First-principles data

crystal; space group; system; method; result
AuBe5-type Cu5Lu; -; point defect Zn_Cu (16-fold site), substitution level 1/20; DFT-PBE; "lattice constant a 7.011 Å; mean distance from the doped site to its 16 nearest neighbours 2.945 Å; change in volume per atom 0.654 %"
VTiO4; Cmmm, no. 65; (010) facet, 9.9 Å thick; DFT-PBE; work function 5.38 eV